DFT results

crystal  space group  method  result
monoclinic PdGeTe3  C2/m, monoclinic  r2SCAN+rVV10  Ge–Te nearest-neighbor distance 2.59 angstrom; Pd–Te nearest-neighbor distance 2.62 angstrom
trigonal Pd2In3  P-3m1, trigonal  r²SCAN  Pd–In nearest-neighbor distance 2.74 angstrom
orthorhombic MgCdTe2  Pmn21, orthorhombic  r2SCAN+rVV10  Mg–Te nearest-neighbor distance 2.78 angstrom; Cd–Te nearest-neighbor distance 2.82 angstrom
tetragonal YCoB  P4/nmm, tetragonal  r2SCAN+rVV10  Co–B nearest-neighbor distance 2.00 angstrom; Y–B nearest-neighbor distance 2.81 angstrom
cubic PbZrO3  Pm-3m, cubic  r²SCAN  Zr–O nearest-neighbor distance 2.08 angstrom; Pb–O nearest-neighbor distance 2.94 angstrom
cubic Bi4Si3O12  I-43d, cubic  r²SCAN  Si–O nearest-neighbor distance 1.63 angstrom; Bi–O nearest-neighbor distance 2.18 angstrom
trigonal Nb3SeI3Br3Cl  P3m1, trigonal  r2SCAN+rVV10  Nb–Se nearest-neighbor distance 2.51 angstrom; Nb–Br nearest-neighbor distance 2.57 angstrom; Nb–Cl nearest-neighbor distance 2.81 angstrom; Nb–I nearest-neighbor distance 2.87 angstrom
MgV4O10  P-1  r2SCAN+U  V–O nearest-neighbor distance 1.67 angstrom; Mg–O nearest-neighbor distance 2.03 angstrom
pyrite-type MnTe2  -  r2SCAN+rVV10  distance between nearest tellurium atoms 2.78 angstrom; Mn–Te nearest-neighbor distance 2.88 angstrom
rhombohedral Ca2IBr3  R-3m, rhombohedral  r2SCAN+rVV10  Ca–Br nearest-neighbor distance 2.89 angstrom; Ca–I nearest-neighbor distance 3.11 angstrom
rhombohedral BaTiO3  R3m, rhombohedral  r²SCAN  Ti–O nearest-neighbor distance 1.87 angstrom; Ba–O nearest-neighbor distance 2.78 angstrom
SrNi4O8  R-3m  r2SCAN+U  Ni–O nearest-neighbor distance 1.87 angstrom; Sr–O nearest-neighbor distance 2.52 angstrom
rhombohedral CdGa2I6  R3, rhombohedral  r2SCAN+rVV10  distance between nearest gallium atoms 2.36 angstrom; Ga–I nearest-neighbor distance 2.60 angstrom; Cd–I nearest-neighbor distance 3.05 angstrom
monoclinic Ca2AtCl3  C2/m, monoclinic  r2SCAN+rVV10  Ca–Cl nearest-neighbor distance 2.72 angstrom; Ca–At nearest-neighbor distance 3.19 angstrom
TaRhTe2  P21/c  r2SCAN+rVV10  distance between nearest rhodium atoms 2.61 angstrom; Rh–Te nearest-neighbor distance 2.61 angstrom; Rh–Ta nearest-neighbor distance 2.68 angstrom
monoclinic CaGe3Se4  Pm, monoclinic  r2SCAN+rVV10  Ge–Se nearest-neighbor distance 2.58 angstrom; Ca–Se nearest-neighbor distance 2.88 angstrom
SnGeTe2  R3m  r2SCAN+rVV10  Ge–Te nearest-neighbor distance 2.81 angstrom; Sn–Te nearest-neighbor distance 2.96 angstrom
monoclinic C5H6N3NaO7  P21/m, monoclinic  r2SCAN+rVV10  Na–O nearest-neighbor distance 2.34 angstrom
MnSbSe4  P2/m  r2SCAN+rVV10  Mn–Se nearest-neighbor distance 2.51 angstrom; Sb–Se nearest-neighbor distance 2.71 angstrom
wurtzite-stannite Cu2ZnGeS4  -  r²SCAN  Ge–S nearest-neighbor distance 2.24 angstrom; Cu–S nearest-neighbor distance 2.28 angstrom; Zn–S nearest-neighbor distance 2.32 angstrom
monoclinic Fe3Se4  C2/m, monoclinic  r²SCAN  Fe–Se nearest-neighbor distance 2.45 angstrom
C16H12MnN2O4  P-1  r2SCAN+rVV10  H–C nearest-neighbor distance 1.08 angstrom; C–O nearest-neighbor distance 1.26 angstrom; distance between nearest carbon atoms 1.34 angstrom; N–C nearest-neighbor distance 1.34 angstrom; Mn–O nearest-neighbor distance 2.10 angstrom
orthorhombic Lu3Ti4O12  Pnma, orthorhombic  r2SCAN+U  Ti–O nearest-neighbor distance 1.82 angstrom; Lu–O nearest-neighbor distance 2.17 angstrom
monoclinic Bi3SbTe6  P21/m, monoclinic  r2SCAN+rVV10  Sb–Te nearest-neighbor distance 2.84 angstrom; Bi–Te nearest-neighbor distance 2.93 angstrom